Computed values

Formula  Space group  Case  Theory  Remark  Result
MoW3S8  Imm2  +0.8% biaxial strain in the (001) plane  PBE+D3(BJ)  doubtful  electron effective mass m* 0.57 m_0
cubic Al$_4$SbAs$_3$  P$\bar{4}$3m  -  PET-OMAD-S (machine-learned potential)  -  min. optical phonon freq. at Γ (imag. as negative) 76.49 cm⁻¹